1. V3Cu [No. 65], at 5 GPa: HSE06 average volume per atom 12.4 Å^3/atom
2. MoVN [No. 156]: PBEsol phonon contribution to the basal-plane electrical resistivity at 300 K 21.37 uOhm cm, phonon-limited resistivity along the c axis at 300 K 15.55 uOhm cm, electron-phonon coupling parameter 0.711, average distance an electron travels between collisions at 300 K 3.545 nm
3. wurtzite GaP [P63mc], +3% biaxial strain in the (11-20) plane, other dimensions held: GFN1-xTB (tight binding) energy difference ΔE with respect to the unstrained lattice 19.68 meV per atom, mean in-plane stress (negative in compression) 4.351 GPa
4. Ba3Mg2Cu2As4 [No. 164]: PBEsol average volume per atom 25.1 Å^3/atom
5. BaRhAg2 [No. 166]: PBEsol C13 17.09 GPa, C33 84.19 GPa, C44 8.78 GPa, Drude ħω_p (rms average over x, y and z) 3.877 eV, unscreened plasma energy in the basal plane 4.415 eV, c-axis unscreened plasma energy 2.474 eV
6. ZrTa2GaC2 [No. 186]: r2SCAN-L mean density of states in a window of roughly ±0.4 eV centred on EF 0.317 states/eV per atom
7. CoPdCu2N [No. 123]: r2SCAN+SOC magnetization M 0.35 μB/atom
8. VMnGa [No. 107], uniaxially strained by -0.75% along [001]: LDA average volume per atom 11.9 Å^3/atom
9. Mg2CdP2 [No. 156]: r2SCAN (remark: without LO-TO splitting) ω_max(Γ) 318 cm⁻¹
10. Zr2VGa3 [No. 166]: PET-OMat-S (machine-learned potential) C44 73.72 GPa, ν (Hill average) 0.265, longitudinal wave speed cL in a polycrystal 5.207 km s⁻¹, polycrystalline shear wave velocity 2.946 km s⁻¹, elastic-constant Debye temperature TD 377.1 K
11. ZnSn4SeTe4 [I4mm]: LDA mean density of states in a window of roughly ±0.2 eV centred on EF 0.168 states/eV per atom
12. AgCr2BiF8 [No. 97]: r2SCAN+rVV10 magnetization M 0.67 μB/atom